a-In–Ga–Zn–O with cation ratio In:Ga:Zn = 2:1:1, O atom (bonded to 2 Ga and 1 Zn; to 2 Ga and 2 Zn without the defect; 2.37 Å from the defect) at an O vacancy holding one H (charge +1; as H on metal; the missing O was bonded to 1 In, 2 Ga and 1 Zn; nearest metals Ga at 1.8 Å, Zn at 1.8 Å, In at 2.2 Å, Ga at 2.9 Å and In at 3.7 Å) / HSE06 on r²SCAN geometries (remark: such values missed their lab check; a learned potential made the glass) / quadrupole coupling C_Q of ¹⁷O 5.23 MHz
amorphous Ga2O3, O atom (bonded to 3 Ga at 1.82 to 1.92 Å), defect-free, quenched sample 7 / r²SCAN with semicore states (remark: such values missed their lab check; a learned potential made the glass) / quadrupole coupling C_Q of ¹⁷O 5.42 MHz
amorphous InGaZnO4 with a low mass density of 5.53 g cm⁻³, O atom (bonded to 1 In, 1 Ga and 2 Zn; 2.74 Å from the defect) at two interstitial H from a split H2 (charge 0; as one H on metal and a hydroxyl; the metals nearest to either H are Zn at 1.6 Å, Ga at 2.4 Å, Zn at 2.5 Å, Ga at 2.6 Å and Zn at 2.7 Å) / r2SCAN (remark: such values missed their lab check; a learned potential made the glass) / quadrupole coupling C_Q of ¹⁷O -3.21 MHz / field-gradient asymmetry η 0.59
amorphous InGaO_x (In/Ga = 3/1), O atom (bonded to 3 In; 2.74 Å from the defect) at an O vacancy holding one H (charge +1; as H on metal; the missing O was bonded to 4 In; nearest metals In at 1.9 Å, In at 2.3 Å, In at 2.6 Å, In at 2.8 Å and In at 3.3 Å) / r2SCAN (remark: such values missed their lab check; a learned potential made the glass) / quadrupole coupling C_Q of ¹⁷O 4.95 MHz / field-gradient asymmetry η 0.12
amorphous InZnO_x (In/Zn = 5/1), O atom (bonded to 3 In at 2.02 to 2.10 Å), no defects, quench #4 / LAK on r²SCAN geometries (remark: such values missed their lab check; a learned potential made the glass) / quadrupole coupling C_Q of ¹⁷O 4.58 MHz
a-In–Ga–Zn–O with cation ratio In:Ga:Zn = 10:1:1, O atom (bonded to 1 In, 1 Ga and 1 Zn; to 2 In and 1 Ga without the defect; 2.85 Å from the defect) at interstitial H (charge -1; as a hydroxyl; nearest metals Ga at 2.5 Å, In at 2.7 Å, In at 2.9 Å, In at 2.9 Å and In at 2.9 Å) / r2SCAN (remark: such values missed their lab check; a learned potential made the glass; metals trap two of the electrons, and in HSE06 such forms are almost never as stable as charge +1) / quadrupole coupling C_Q of ¹⁷O -4.62 MHz / field-gradient asymmetry η 0.51
amorphous InGaO_x (In/Ga = 1/2), O atom (bonded to 3 Ga at 1.89 to 1.96 Å), no defects, quench #8 / r²SCAN with semicore states (remark: such values missed their lab check; a learned potential made the glass) / quadrupole coupling C_Q of ¹⁷O 4.17 MHz
amorphous In-Zn oxide (In:Zn = 1:5), O atom (bonded to 4 Zn; 2.96 Å from the defect) at interstitial H (charge -1; as a hydroxyl; nearest metals Zn at 2.4 Å, Zn at 2.4 Å, Zn at 2.5 Å, Zn at 2.6 Å and Zn at 2.6 Å) / HSE06 on r²SCAN geometries (remark: such values missed their lab check; a learned potential made the glass; it may ionize in a larger cell; metals trap two of the electrons, and in HSE06 such forms are almost never as stable as charge +1; includes a lasting rearrangement of the glass) / quadrupole coupling C_Q of ¹⁷O -2.28 MHz
a-In–Ga–Zn–O with cation ratio In:Ga:Zn = 1:3:2, O atom (bonded to 2 Ga and 1 Zn at 1.84 to 1.99 Å), no defects, quench #8 / r²SCAN with semicore states (remark: such values missed their lab check; a learned potential made the glass) / quadrupole coupling C_Q of ¹⁷O 4.08 MHz
amorphous GaZnO_x (Ga/Zn = 1/1), O atom (bonded to 1 Ga and 2 Zn; 2.89 Å from the defect) at an O vacancy with one H 2.5 Å away (charge -1; as H on metal; the missing O was bonded to 1 Ga and 2 Zn; the metals nearest to the vacant site are Ga at 1.6 Å, Zn at 1.7 Å, Zn at 2.2 Å, Ga at 2.9 Å and Ga at 3.3 Å) / r2SCAN (remark: such values missed their lab check; a learned potential made the glass; metals trap two of the electrons; the sign means little, as η is near 1) / quadrupole coupling C_Q of ¹⁷O 5.19 MHz / field-gradient asymmetry η 0.93
amorphous Ga-Zn oxide (Ga:Zn = 1:2), O atom (bonded to 4 Zn; 3.97 Å from the defect) at an O vacancy (charge 0; the missing O was bonded to 4 Zn; nearest metals Zn at 1.7 Å, Zn at 1.8 Å, Zn at 2.0 Å, Zn at 3.1 Å and Zn at 3.3 Å) / HSE06 on r²SCAN geometries (remark: such values missed their lab check; a learned potential made the glass) / quadrupole coupling C_Q of ¹⁷O -1.98 MHz
amorphous In-Ga oxide (In:Ga = 1:5), O atom (bonded to 3 Ga at 1.87 to 1.91 Å), defect-free, quenched sample 7 / r²SCAN with semicore states (remark: such values missed their lab check; a learned potential made the glass) / quadrupole coupling C_Q of ¹⁷O 5.07 MHz